Calculated properties

- ZrRuAl2 [F-43m]: DFT (PBEsol) (remark: without LO-TO splitting) maximum zone-center phonon frequency (no LO-TO splitting) 342 cm^-1
- PtO2 [P63mc], -2% biaxial strain in the (0001) plane: PET-OMat-S+D3(BJ) (machine-learned potential) average volume per atom 12 A^3/atom
- cubic Cr$_{4}$PtGaS$_{8}$ [F$\bar{4}$3m]: HSE12s (remark: doubtful: the run may have ended in a false, metastable or unconverged electronic or spin state) theoretical band gap 0.0 eV
- tetragonal Cu$_{4}$BP [P4/mmm]: HSE06 hybrid DFT theoretical band gap 0.0 eV
- monoclinic Ru$_{2}$O$_{5}$ [C2/m]: HSE03 theoretical band gap 0.0 eV
- trigonal Pb$_{3}$S$_{2}$Te [P$\bar{3}$m1]: r2SCAN meta-GGA average volume per atom 29 A^3/atom
- hexagonal Na$_{2}$Zn$_{2}$GeSn [P$\bar{6}$m2]: r2SCAN meta-GGA lowest zone-center optical phonon frequency (negative if imaginary) -46.34 cm^-1
- orthorhombic BaAg$_{2}$HfSe$_{4}$ [I222]: DFT (PBEsol) Debye temperature derived from elastic moduli 134.5 K